Computed values

Q: What does DFT (LDA) give for HfO₆Si₂ [C222, orthorhombic]?
A: The average volume per atom is 16.7 Å^3/atom.